Simulation summary

Q: What does HSE give for Nb_W in free-standing monolayer 2H-WSe2 under 2% biaxial tensile strain (remark: such sites, shapes and spins missed their lab check)?
A: The nearest-neighbour Nb–Se distance in charge state -1 is 2.58 Å and the Nb Bader charge, charge state -1 is 1.51 e.